Simulation summary

Within r2SCAN+rVV10, RbNa2TlI4 (space group P2/m) is found to have a conduction-band effective mass at 11° from the normal to the (001) plane of 0.39 m0, a b-axis electron effective mass of 0.72 m0 and a conduction-band effective mass at 11° from the a axis of 1.0 m0.